Calculated properties

WMoS3Se in P3m1
functional: PBE+D3(BJ)
calculated energy gap: 0.46 eV

Mn2P2S3Te3, 2D slab, +2% equibiaxial in-plane strain
functional: PW91
calculated energy gap: 0.00 eV